Calculated properties

Calculations on a surface O atom (bonded to Ga, and to Mo of the adsorbate; 0.2 Å below the adsorbate-free surface's top heavy atom) beside intact adsorbed MoF6 on bare amorphous InGaZnO4 (coverage 0.86 per nm²) with r²SCAN+rVV10 (remark: one small patch, and a learned potential made the glass; partly dissociated, with a bond stretched by over 18%; a bond of the surface opens) yield a d(O–Ga) of 1.88 angstrom and a substrate–adsorbate bond distance d(O–Mo) of 1.77 angstrom.

Calculations on the reaction MoOF3* + H2 → MoHF3(OH)* on product surface of O-H* + MoOF4 → O-MoOF3* + HF on methylated amorphous SiO2 (a model for SiOCH with 2.8 Si-CH3 and 1.4 OH per square nanometer) (1.45 nm² cell, gas at 10 Pa) with transition-state theory on r²SCAN+rVV10 (remark: not checked against measurements; one patch of a glass that a learned potential made; the adsorbed and transition states count from slightly different forms of the surface; the product can fall back, so it assumes a further step that takes 1 s; the reference surface relaxed to a lower form; the slab may have a lower form; with estimated vibrations) yield a base-10 logarithm of the per-site net rate in s⁻¹ at 150 °C, assuming no competing reactions of -24.4, a base-10 logarithm of the per-site net rate in s⁻¹ at 250 °C, assuming no competing reactions of -22.0, a base-10 logarithm of the per-site net rate in s⁻¹ at 350 °C, assuming no competing reactions of -20.3 and a base-10 logarithm of the per-site net rate in s⁻¹ at 450 °C, assuming no competing reactions of -19.2.

With transition-state theory on ωB97M-V//r²SCAN+rVV10, we obtain for the reaction O-H* + Ru(EtCp)2 → O-Ru(EtCp)* + EtCpH (Ru(EtCp)2 = bis(ethylcyclopentadienyl)ruthenium) at a full inhibitor layer of 3-hexyne (bound by hexyne + H* → C6H11*; 3.0 per nm²), less one molecule per cell, on hydroxylated m-ZrO2(-111) with 4.5 × 10¹⁴ bridging OH/cm² (1.33 nm² cell, gas at 10 Pa) (remark: not checked against measurements; the reference layer relaxed to a lower form; with estimated vibrations) a base-10 logarithm of the per-site net rate in s⁻¹ at 150 °C, assuming no competing reactions of -23.4, a base-10 logarithm of the per-site net rate in s⁻¹ at 250 °C, assuming no competing reactions of -18.0 and a base-10 logarithm of the per-site net rate in s⁻¹ at 350 °C, assuming no competing reactions of -14.3.

With transition-state theory on HSE06-D3(BJ)//r²SCAN+rVV10, we obtain for the reaction Ru(dmbd)(CO)2* + H2 → RuH(CO)2(dmbd·H)* on β-Si3N4(0001) with 6.0 OH and 6.0 NH per nm², carrying the product of Ru(dmbd)(CO)3 → Ru(dmbd)(CO)2* + CO (1.50 nm² cell, gas at 10 Pa) (remark: not checked against measurements; a lower path may exist; the product can fall back, so it assumes a further step that takes 1 s; the saddle may be that of another motion; the slab has a lower form) a base-10 logarithm of the per-site net rate in s⁻¹ at 150 °C, assuming no competing reactions of -4.6, a base-10 logarithm of the per-site net rate in s⁻¹ at 250 °C, assuming no competing reactions of -5.6, a base-10 logarithm of the per-site net rate in s⁻¹ at 350 °C, assuming no competing reactions of -6.4 and a base-10 logarithm of the per-site net rate in s⁻¹ at 450 °C, assuming no competing reactions of -7.0.

With ωB97M-V//ωB97X-D3(BJ), we obtain for gaseous Ir(CO)3(NO) (name: tricarbonyl(nitrosyl)iridium) an Ir 5d component of the MO emptied upon vertical ionization of 34 %, an O 2p component of the MO emptied upon vertical ionization of 26 %, a N 2p component of the MO emptied upon vertical ionization of 12 %, a C 2s component of the MO emptied upon vertical ionization of 11 %, a C 2p component of the MO emptied upon vertical ionization of 11 % and a contribution from outside the free atoms' occupied shells to the orbital emptied by vertical ionisation of 5 %.

With r²SCAN+rVV10//rev-vdW-DF2, we obtain for the reaction 3/4 WSi2(s) + WOF4(g) → 1/2 SiO2(s) + 7/4 W(s) + SiF4(g) (remark: this method missed its lab check, putting depositions too far uphill) a ΔE_elec of reaction of -4.62 eV, a ΔG at 200 °C with each gas at 1 bar of -4.40 eV, a ΔG at 300 °C with each gas at 1 bar of -4.36 eV and a ΔG at 400 °C with each gas at 1 bar of -4.33 eV.

Calculations on the reaction Ru(EtCp)2 → C14H17Ru* + H* (by C-H scission; Ru(EtCp)2 = bis(ethylcyclopentadienyl)ruthenium) at a full inhibitor layer of butylamine (bound by BuNH2 → C4H10N* + ½ H2; 2.5 per nm²) on bare Ru(0001) surface (1.57 nm² cell) with r²SCAN+rVV10 (remark: not checked against measurements) yield a ΔE, separated reactants → adsorbed products of -0.70 eV.

Calculations on cubic HgSr (Pm-3m, #221) with PBEsol + Boltzmann transport with electron-phonon scattering (remark: the same calculation in r2SCAN missed its lab check) yield a phonon-limited electrical resistivity at 295 K of 18.0 micro-ohm cm and an electron mean free path at 295 K, ρλ/ρph of 8.01 nm.

With PBEsol on HSE06 geometries, we obtain for a vacancy of N in h-BN (P63/mmc) (at the measured lattice, charge 0, spin 1/2, about Cs symmetry, nucleus: N with 3 B at 1.43 to 1.46 Å, 3.78 Å from the atom with the most spin, mean of 2 alike) an isotropic part of the nitrogen-14 hyperfine tensor of 1.85 MHz, a nitrogen-14 anisotropic hyperfine parameter (A∥ − a)/2 of 0.76 MHz, a ¹⁴N nuclear quadrupole coupling constant of 0.50 MHz and an integrated spin magnetization in the atom's Voronoi volume of 0.013 electrons.

With r²SCAN+rVV10, we obtain for Sr(C5Me5)2 adsorbed on bare Cu(111) (coverage 0.67 per nm², intact) (remark: this method missed its lab check) an E_ads (negative for stable adsorption) of -1.57 eV.

With PBEsol, we obtain for random substitution of silicon by boron in cubic nickel disilicide (Fm-3m, #225) (2.9 per 100 lattice sites, or 4% of the Si sites) a density of states at the Fermi level of 0.25 states/(eV atom).

With HSE06 (partly with r²SCAN force constants) + T-matrix and Boltzmann transport, we obtain for V on Ga's site in zinc-blende GaAs (F-43m) (neutral, 2 unpaired electrons, 1e20 defects/cm³) (remark: the same calculation in r2SCAN missed its lab check; leaves out scattering by the defect's spin or reorientation; from a small supercell, whose images affect the defect strongly) a κL (300 K, boundary MFP 20 nm) of 6.78 W/(m K), a κL (300 K, boundary MFP 100 nm) of 14.5 W/(m K) and a κL (300 K, boundary MFP 1000 nm) of 26.0 W/(m K).

With PBEsol on HSE06 geometries, we obtain for an O vacancy with added NH (charge 0; at the interface; nearest its centre are H at 0.5 Å, N at 0.5 Å and Ga at 2.1 Å) in a stack of Al2O3 on InGaZn4O7 (both amorphous) (remark: atoms' shifts narrowly missed their lab check; one small model of the interface; includes a wider rearrangement of the stack; atoms move off their sites) a defect-induced Ga 2p core-level binding-energy shift without final-state effects, for an individual atom 2.1 Å from the defect centre of -0.60 eV, a defect-induced Al 2p core-level binding-energy shift without final-state effects, for an individual atom 2.1 Å from the defect centre of -0.33 eV, a defect-induced Zn 2p core-level binding-energy shift without final-state effects, for an individual atom 2.2 Å from the defect centre of 0.15 eV, a defect-induced O 1s core-level binding-energy shift without final-state effects, for an individual atom 2.5 Å from the defect centre of -0.34 eV, a defect-induced Zn 2p core-level binding-energy shift without final-state effects, for an individual atom 2.6 Å from the defect centre of 0.16 eV and a defect-induced O 1s core-level binding-energy shift without final-state effects, for an individual atom 2.8 Å from the defect centre of -0.05 eV.

Calculations on a single Rh adatom on clean NiSi(010) (Pnma setting with b as the shortest axis) with r²SCAN+rVV10 (remark: the thin slab distorts; the surface is metastable, as it has a lower form) yield a nearest-neighbour distance to Si at the preferred adsorption site of 2.31 angstrom, a Δz from the clean surface's topmost atom, at the most stable binding site of 0.54 angstrom, an atoms-in-molecules (AIM) charge at the lowest-energy site of -0.91 e and a magnitude of the adatom's Hirshfeld magnetic moment (spin only) at the lowest-energy site of 0.00 μ_B.

Calculations on gaseous TeHPh (name: hydrido(phenyl)tellurium) with ωB97M-V without VV10//ωB97X-D3(BJ) (remark: not checked against measurements) yield an isotropic static electronic polarizability of 16.6 Å³.

Calculations on an O atom (bonded to 3 Ga at 1.82 to 1.93 Å) in amorphous In-Ga oxide (In:Ga = 1:1) (defect-free, quenched sample 1) with r2SCAN (remark: such values missed their lab check; a learned potential made the glass) yield a C_Q(¹⁷O) of 5.25 MHz and an asymmetry parameter η of the electric field gradient tensor of 0.46.

With PBEsol, we obtain for polar o-HfO2 with 6.25% of the cations replaced by Mg and 3.12% of the O sites left vacant as compensation ((111) film at 0% biaxial strain, one quasi-random Hf30Mg2O62 cell) (remark: not checked against measurements) a mean static relative permittivity at constant strain of 21.9, a film k value (static, out-of-plane, fixed strain) of 22.4, a mean optical dielectric constant of 4.98, a static dielectric tensor component ε11 at fixed strain, with 1 along the long axis a of 19.4, a clamped static relative permittivity along b of 23.2 and a low-frequency dielectric constant along [001], the polar axis, at constant strain of 23.1.

Calculations on the gas-phase adduct of RhCl(CO)2 with CH3CH2I preceding oxidative addition to form Rh(C2H5)ClI(CO)2 (singlet) with r²SCAN-D4//ωB97X-D3(BJ) (remark: not checked against measurements) yield a ΔH(298 K) relative to separated reactants of -100.0 kJ/mol.

With HSE06, we obtain for Sr-substituted wurtzite ZnO (8.33% cation-site substitution) (stress-free, one quasi-random Zn44Sr4O48 cell) (remark: the same calculation in r2SCAN+rVV10 missed its lab check) a high-frequency dielectric constant perpendicular to the c axis of 3.69 and an electronic contribution-only relative permittivity ε∞,33, 3 ∥ c of 3.73.

With PBEsol on r²SCAN+rVV10 geometries, we obtain for anatase-structured TiO2 (stress-free, space group I41/amd, the ideal anatase cell's axes a ≤ b) (remark: not checked against measurements) an average titanium Born charge along a of 6.56 e, an average Born dynamical charge of Ti along b of 6.56 e, a mean Z*cc(Ti) of 5.73 e, an average oxygen Born charge along a of -3.28 e, an average Born dynamical charge of O along b of -3.28 e and a mean Z*cc(O) of -2.86 e.

Calculations on H2* dissociation into 2 H* on the Hf/N-terminated HfN(100) surface with r²SCAN+rVV10//rev-vdW-DF2 (remark: the same calculation in rev-vdW-DF2 missed its lab check; the program warned about an electronic state) yield an activation energy (Ea) relative to the adsorbed reactant state of 0.45 eV and an ETS relative to the gas-phase reactant of 0.23 eV.

With r²SCAN+rVV10, we obtain for rutile-structured TiO2 with 2 aluminum substituted for titanium and 1 missing oxygen atom per 8 formula units (lowest arrangement found, (101) film clamped to the lattice of RuO2, space group P1, the ideal rutile cell's axes) (remark: not checked against measurements; undoped rutile TiO2 comes out much too soft; includes local shifts around the defects) a polar displacement parallel to a averaged over titanium sites of 0.036 angstrom, a mean polar off-centring of titanium along the b axis of 0.033 angstrom, an average polar displacement of Ti along c of 0.043 angstrom and an ionic contribution to the polarization based on formal charges of 11.8 μC cm⁻².

With scalar-relativistic r²SCAN, we obtain for a single gas-phase pair of neutral Rh and La atoms (lowest electronic state found, spin-unrestricted) a ⟨S**2⟩ at r = 0.8 Å of 2.06, a ⟨S**2⟩ at r = 0.9 Å of 0.00, a ⟨S**2⟩ at r = 1 Å of 0.00, a ⟨S**2⟩ at r = 1.1 Å of 0.00, a ⟨S**2⟩ at r = 1.2 Å of 0.00 and a ⟨S**2⟩ at r = 1.3 Å of 0.00.

Calculations on CoCp2 adsorbed on bare monoclinic HfO2(-111) (coverage 0.76 per nm², intact) with rev-vdW-DF2//r²SCAN+rVV10 (remark: not checked against measurements) yield an E_ads (negative for stable adsorption) of -0.90 eV.